{"compound": "hydrolytic Si–N scission by the acid H3O⁺(aq) in a Si(NH2)2(OH)-NH2 cluster representing silicon nitride", "system": "3 further explicit waters, etchant at 1 mol/L, associative path", "method": "r²SCAN-D4/SMD//B3LYP-D4", "remark": "this method missed its lab check", "relative free energy at 25 °C of the adduct formed as the second intermediate, with the sum of the isolated reactants set to zero [kJ mol⁻¹]": -16.2, "relative free energy ΔG of the adduct INT3 at 25 °C with the separated reactants as reference [kJ mol⁻¹]": -90.3, "fourth transition-state free energy with respect to infinitely separated reactants (silicon–nitrogen bond cleavage, 25 °C) [kJ mol⁻¹]": -56.1}
{"compound": "aqueous cleavage of the Si-O bond of SiF3-OB(OH)3⁻ (a cluster model of borosilicate glass) by HF with H3O⁺", "system": "3 further explicit waters, etchant at 1 mol/L, its parts already together, associative path", "method": "ωB97M-V/C-PCM//B3LYP-D4", "remark": "this method missed its lab check", "relative free energy at 25 °C of the adduct formed as the second intermediate, with the sum of the isolated reactants set to zero [kJ mol⁻¹]": -55.0}
{"compound": "rupture of the Si–O bond of SiF3-OB(OH)2 (a molecular model of borosilicate glass) by the HF2⁻ anion in water", "system": "3 further explicit waters, etchant at 1 mol/L, associative path", "method": "ωB97M-V/C-PCM//B3LYP-D4", "remark": "this method missed its lab check", "relative free energy at 25 °C of the adduct formed as the second intermediate, with the sum of the isolated reactants set to zero [kJ mol⁻¹]": -24.0}
{"compound": "aqueous Ga(OH)2(H2O)-AsH2 + HBr reaction (Ga–As cleavage, GaAs cluster model)", "system": "3 further explicit waters, etchant at 1 mol/L, its parts already together, a path on which the metal first binds the new group", "method": "ωB97M-V/SMD//B3LYP-D4", "remark": "this method missed its lab check; includes the metal's uptake of water; the metal may hold too few waters", "G_rel of intermediate 2 after coordination of a new non-water ligand to the metal and before bond cleavage (25 °C, reference: separated reactants) [kJ mol⁻¹]": -13.2}